Calculations on the (11-20) face of magnesium cadmium zinc oxide (Mg2CdZnO4) [No. 166] (4.6 Å thick) with SevenNet-0 (machine-learned potential) yield a surface energy of 1.7 J/m². Calculations on AlBNAs(010) surface [No. 8] (6.6 Å thick) with PET-MAD-S 1.6 (machine-learned potential) yield a surface energy of 0.9 J/m². Calculations on the (100) surface of Hf2CN [C2/m] (14.6 Å film) with SevenNet-l3i5 (machine-learned potential) yield a surface energy of 2.7 J/m². Calculations on WZ indium monophosphide(11-20) surface (4.2 Å thick) with MACE-MPA-0+D3(BJ) (machine-learned potential) yield a surface energy of 0.7 J/m². In experiments on InP (F-43m), the surface energy is 0.86 J/m² (single crystal, (110) face, indentation bend fracture).